Simulation summary

1. a shorted capacitor of tetragonal (P4mm) PbTiO3 (001) between Pt(001) electrodes, 17 cation planes thick, ending in PbO, fcc Pt strained to fit the film, abrupt single-domain model, with Ca in place of all the outermost cations at its top interface, polarized away from the top interface: r2SCAN+rVV10 (remark: the same calculation in HSE06 missed its lab check) Φn (P pointing away from the interface) 1.59 eV, electron barrier height for polarization directed toward the interface 1.02 eV, depth of the valence-band maximum below the electrode Fermi level (P away from the interface) 0.42 eV, p-type Schottky barrier with polarisation pointing towards the interface 1.00 eV